DFT results

ZrRhCuSn (F-43m) was studied in r²SCAN, where its avg. Bader vol. (Zr) equals 13.6 Å^3, its avg. Bader vol. (Rh) equals 20.2 Å^3, its avg. Bader vol. (Cu) equals 14.0 Å^3 and its avg. Bader vol. (Sn) equals 19.2 Å^3.
Within r²SCAN, ZrTa2Ir9 (P4/mmm) is found to have an avg. Bader vol. (Zr) of 10.9 Å^3, an avg. Bader vol. (Ta) of 11.1 Å^3 and an avg. Bader vol. (Ir) of 16.4 Å^3.
Zr2RhGa2 (P4/mbm) was studied in r²SCAN, where its avg. Bader vol. (Zr) equals 15.0 Å^3, its avg. Bader vol. (Rh) equals 22.7 Å^3 and its avg. Bader vol. (Ga) equals 17.7 Å^3.
C10H6Cd2Cl4CuN4O4 (C2/c) was studied in r²SCAN+rVV10, where its avg. Bader vol. (Cu) equals 9.6 Å^3, its avg. Bader vol. (Cd) equals 15.6 Å^3, its avg. Bader vol. (C) equals 9.2 Å^3, its avg. Bader vol. (O) equals 16.0 Å^3, its avg. Bader vol. (N) equals 13.9 Å^3 and its avg. Bader vol. (H) equals 5.4 Å^3.
Ba4BiSbAt2 (P2/m) was studied in r²SCAN+rVV10, where its avg. Bader vol. (Ba) equals 31.9 Å^3, its avg. Bader vol. (Bi) equals 62.5 Å^3, its avg. Bader vol. (Sb) equals 60.8 Å^3 and its avg. Bader vol. (At) equals 62.8 Å^3.
Within r²SCAN+U+rVV10, Br6CrK2Na (P2_1/c, no. 14) is found to have an avg. Bader vol. (K) of 21.5 Å^3, an avg. Bader vol. (Na) of 9.3 Å^3, an avg. Bader vol. (Cr) of 10.2 Å^3 and an avg. Bader vol. (Br) of 37.8 Å^3.
Within r²SCAN+U, Cu4O9P2 (P-1, no. 2) is found to have an avg. Bader vol. (Cu) of 10.4 Å^3, an avg. Bader vol. (P) of 2.8 Å^3 and an avg. Bader vol. (O) of 13.6 Å^3.
Zr2Nb2Au (I4/mmm) was studied in r²SCAN, where its avg. Bader vol. (Zr) equals 16.0 Å^3, its avg. Bader vol. (Nb) equals 20.2 Å^3 and its avg. Bader vol. (Au) equals 25.6 Å^3.
AgO7SbSe2 (Cmcm, no. 63) was studied in r²SCAN+rVV10, where its avg. Bader vol. (Ag) equals 19.6 Å^3, its avg. Bader vol. (Sb) equals 8.8 Å^3, its avg. Bader vol. (Se) equals 12.9 Å^3 and its avg. Bader vol. (O) equals 13.6 Å^3.
SbSn3V12 (Pmmm, no. 47) was studied in r²SCAN, where its avg. Bader vol. (V) equals 13.0 Å^3, its avg. Bader vol. (Sn) equals 22.7 Å^3 and its avg. Bader vol. (Sb) equals 23.2 Å^3.
AlLaRh (Pnma, no. 62) was studied in r²SCAN, where its avg. Bader vol. (La) equals 21.7 Å^3, its avg. Bader vol. (Rh) equals 28.6 Å^3 and its avg. Bader vol. (Al) equals 12.7 Å^3.
Within r²SCAN+rVV10, C12H16CaN12O16Rb2 (C2/m, no. 12) is found to have an avg. Bader vol. (Rb) of 25.9 Å^3, an avg. Bader vol. (Ca) of 12.2 Å^3, an avg. Bader vol. (C) of 3.9 Å^3, an avg. Bader vol. (O) of 17.6 Å^3, an avg. Bader vol. (N) of 13.0 Å^3 and an avg. Bader vol. (H) of 2.0 Å^3.
Within r²SCAN, Li6O11Sr3Ta2 (Pmma, no. 51) is found to have an avg. Bader vol. (Li) of 3.0 Å^3, an avg. Bader vol. (Sr) of 15.8 Å^3, an avg. Bader vol. (Ta) of 9.7 Å^3 and an avg. Bader vol. (O) of 15.5 Å^3.
Al2Nb3Pt4 (C2/m, no. 12) was studied in r²SCAN, where its avg. Bader vol. (Nb) equals 13.6 Å^3, its avg. Bader vol. (Pt) equals 22.1 Å^3 and its avg. Bader vol. (Al) equals 6.0 Å^3.
Within r²SCAN, C2Eu (C2/c, no. 15) is found to have an avg. Bader vol. (Eu) of 18.5 Å^3 and an avg. Bader vol. (C) of 16.1 Å^3.
GdO6Y3 (C2, no. 5) was studied in r²SCAN, where its avg. Bader vol. (Gd) equals 15.2 Å^3, its avg. Bader vol. (Y) equals 13.0 Å^3 and its avg. Bader vol. (O) equals 16.2 Å^3.
Within r²SCAN, LiCaMoO4Cl (P21/m) is found to have an avg. Bader vol. (Li) of 3.5 Å^3, an avg. Bader vol. (Ca) of 12.5 Å^3, an avg. Bader vol. (Mo) of 11.1 Å^3, an avg. Bader vol. (O) of 18.8 Å^3 and an avg. Bader vol. (Cl) of 33.4 Å^3.
Within r²SCAN, BaMnS4Y (P-1, no. 2) is found to have an avg. Bader vol. (Ba) of 26.8 Å^3, an avg. Bader vol. (Y) of 14.8 Å^3, an avg. Bader vol. (Mn) of 11.5 Å^3 and an avg. Bader vol. (S) of 29.5 Å^3.
C7H10CuF6NS2 (C2/c) was studied in r²SCAN+rVV10, where its avg. Bader vol. (N) equals 10.1 Å^3, its avg. Bader vol. (H) equals 6.4 Å^3, its avg. Bader vol. (Cu) equals 13.1 Å^3, its avg. Bader vol. (C) equals 7.5 Å^3, its avg. Bader vol. (S) equals 27.7 Å^3 and its avg. Bader vol. (F) equals 14.7 Å^3.
YSc2S2 (R-3m) was studied in r²SCAN, where its avg. Bader vol. (Y) equals 14.7 Å^3, its avg. Bader vol. (Sc) equals 19.9 Å^3 and its avg. Bader vol. (S) equals 25.6 Å^3.
Within r²SCAN, Fe11Si4V (R-3m, no. 166) is found to have an avg. Bader vol. (V) of 8.9 Å^3, an avg. Bader vol. (Fe) of 10.8 Å^3 and an avg. Bader vol. (Si) of 12.5 Å^3.
Within r²SCAN, MoS6V3 (P6_322, no. 182) is found to have an avg. Bader vol. (Mo) of 13.7 Å^3, an avg. Bader vol. (V) of 9.3 Å^3 and an avg. Bader vol. (S) of 20.1 Å^3.
Within r²SCAN+rVV10, HgS4SnTl2 (I-42m, no. 121) is found to have an avg. Bader vol. (Tl) of 26.9 Å^3, an avg. Bader vol. (Hg) of 22.9 Å^3, an avg. Bader vol. (Sn) of 17.4 Å^3 and an avg. Bader vol. (S) of 27.4 Å^3.
Ga3LaRh2 (Cmcm, no. 63) was studied in r²SCAN, where its avg. Bader vol. (La) equals 22.6 Å^3, its avg. Bader vol. (Rh) equals 19.6 Å^3 and its avg. Bader vol. (Ga) equals 15.8 Å^3.